First-principles data

compound & space group & case & method & remark & result \\
\hline
4H-SiC & - & F_i–Sc_Si pair, 4H polytype, charge 0, C1 symmetry, local vibrational mode: the only one, mainly a stretch of C-F & r2SCAN & - & harmonic vibrational wavenumber 1034 1/cm; harmonic frequency with ¹³C replacing one ¹²C atom 1.43 Å from the defect's F 1019 1/cm \\
initially bare Si(100), with buckled dimers (p(2×2)), after adsorbing 10.2 S per nm² & - & removal of one surface atom as SiS(g), 1.18 nm² cell & r²SCAN+rVV10 & not checked against measurements; a rebuilt layer, which a real surface needn't reach; an upper bound & lowest removal energy found among the sites, with any ligands supplied by the surface 3.87 eV \\
monoclinic ZrO2 & P2_1/c & point defect N_O, three-coordinate oxygen site, defect charge -1 & HSE06 & - & radial force constant of the shortest N–Zr pair 11.4 eV/Å²; k_stretch(N–Zr) for the 2nd closest Zr atom to N 9.1 eV/Å² \\
Ir(111), with a quarter layer of O in fcc hollows (2×2) & - & Mo atom (bonded to 5 Cl, and to O of the surface) of intact adsorbed MoCl5, coverage 0.98 per nm² & r²SCAN ΔSCF on r²SCAN+rVV10 geometries & its lab check passed, but had no case like this; may be in another magnetic state; its calibration, in a metal, may not carry over; at best metastable, as a reacted form is lower; a bond of the surface opens; less sure for a transition metal in a compound & Mo 3d5/2 core-level binding energy (CLBE, Fermi-level reference, aligned to one measured peak) 229.40 eV \\
amorphous In-Zn-O with In:Zn = 2:1 & - & O atom (bonded to 4 In; 3.49 Å from the defect) at an O vacancy (charge 0; the missing O was bonded to 3 In and 1 Zn; nearest metals In at 1.6 Å, Zn at 1.8 Å, In at 2.0 Å, In at 2.9 Å and In at 3.7 Å) & HSE06 on r²SCAN geometries & such values missed their lab check; a learned potential made the glass; includes a lasting rearrangement of the glass & electric quadrupole coupling constant C_Q of the O-17 nucleus -3.86 MHz \\
amorphous SiO2 surface with 1.4 free OH/nm² & - & etch step (*O)SiF3 + HCl(g) → *OH + SiClF3(g) (HCl breaking the last Si-O back bond; once the site has reacted with 2 HF), at the Si atom initially coordinated to three F at 1.56, 1.57 and 1.58 Å and one O at 1.59 Å, breaking the 1.59 Å bond, 1.45 nm² supercell & HSE06-D3(BJ)//r²SCAN+rVV10 with a ωB97M-V cluster correction & not checked against measurements; one patch of a glass that a learned potential made; one site of one small amorphous model; the surface is metastable, as it has a lower form & ΔE_ads prior to reaction (< 0 when bound) -0.22 eV; relative energy of the separated products (separated reactants = 0) 0.62 eV; reaction energy before product desorption (relative to isolated reactants) 0.16 eV; E_des of the gaseous product 0.46 eV \\
extra O atom at an interstitial site near the amorphous HfO2/amorphous SiO2 interface & - & d = 3.4 Å from interface 2 into a-HfO2, bonding: 2 O (q = +2), 4 Hf (q = -2), E_F = VBM of a-HfO2, reference: molecular O2 & HSE06 & one site in one model; includes a wider rearrangement of the stack; the defect moves or rebonds away from this site; not checked against measurements & formation energy of the defect with charge q = -2 5.18 eV \\
breakdown of Hf(NH)Cl already adsorbed on Hf/N-terminated HfN(100) into HfCl* and NH* & - & - & rev-vdW-DF2 & this method puts whole depositions too far uphill & ΔE_rxn (species adsorbed separately) 2.43 eV \\
(Na, In)-codoped w-ZnO with Na on 25% and In on 25% of cation sites & - & zero stress, one Zn24Na12In12O48 SQS supercell, coherent switching path through the planar layered-hexagonal structure & r2SCAN & not checked against measurements & transition-state energy for polarization switching, relative to the initial polar state 19.8 meV per formula unit; ΔE between final and initial polarization states, E_final − E_initial, with dopants kept on their original sites -5.4 meV per formula unit; P_s = ΔP/2 along the c axis 62.3 μC/cm2 \\
C & Fd-3m & B on C's site next to Mg on C's site, charge +1, spin 1, about C3v symmetry, nucleus: C with 4 C at 1.48 to 1.55 Å, 1.48 Å from the atom with the most spin, mean of 3 alike & DD-PBE0 on HSE06 geometries & - & isotropic HFCC for ¹³C -7.05 MHz; ¹³C anisotropic hyperfine parameter b (A∥ = a + 2b) 0.95 MHz; Voronoi atomic spin population ρ 0.002 electrons \\
a regular Si-Si bond with added OH near the interface of nitrided SiO2 on Si(001) & - & 1.2 Å into the Si from interface 1 & TASK & one site in one model; one charge is only metastable; a lower structure may be missing; its rebonding leaves an atom further out short of a bond; the defect moves or rebonds away from this site; the same calculation in HSE06 missed its lab check & +1/0 CTL with respect to the VBM of Si 1.09 eV \\
O interstitial in amorphous Ga-Zn-O (Ga:Zn = 1:2) & - & at a site where it rests at charge 0 as a peroxide ion, with O bonded to Zn at 1.96 Å, Ga at 1.98 Å, and O bonded to Ga at 1.89 Å, Zn at 2.08 Å, Fermi level at the conduction band minimum, against ½O2 & HISS & a learned potential made the glass; not checked against measurements, and a related check on crystals missed; one site in one model & formation energy at charge 0 1.14 eV; formation energy at charge -2 -3.08 eV \\
amorphous In-Ga-Zn-O (In:Ga:Zn = 3:2:1) & - & In atom (bonded to 6 O; 3.51 Å from the defect) at an O vacancy holding two H (charge +2; as one H on metal and a hydroxyl; the missing O was bonded to 2 In and 2 Ga; nearest metals Ga at 1.7 Å, In at 2.3 Å, In at 2.4 Å, Ga at 2.6 Å and In at 3.5 Å) & r2SCAN & not checked against measurements; a learned potential made the glass; without the cell's charged background, about 0.2 eV higher per unit of positive charge; with the core hole its sign may differ & initial-state indium 1s core-electron binding energy minus its mean value in the film without defects -0.32 eV; initial-state contribution to the In 1s binding energy shift, referenced to the same atom with no defect present 0.05 eV \\
one S atom on free-standing graphene with a six-atom hole (one ring) whose 6 rim atoms each carry one F & - & at the transition state for passing through & r²SCAN+rVV10 & - & max. harmonic vib. freq. of the guest (frozen host) 457 1/cm; harmonic vib. freq. of the guest (2nd highest, frozen host) 248 1/cm; 3rd highest harmonic wavenumber of the guest with the sheet frozen 101 1/cm \\
Ni impurity in the bcc-Mo Σ3(110) twist GB & - & one impurity atom per 0.84 nm² & RPBE & the same calculation in r2SCAN missed its lab check & segregation energy at the most stable site, relative to a substitutional site in bulk Mo (negative = favorable segregation) -0.36 eV \\
bare Pt(111) surface & - & adsorbed product of the step SiH2Cl* → SiH2* + Cl* (earlier: SiH2Cl2 dissociates at its bond to Cl), at a coverage of 0.94/nm² & r²SCAN on r²SCAN+rVV10 geometries & the program warned about the relaxation's electronic state; the product may have lower forms & work function with the adsorbate present 5.36 eV \\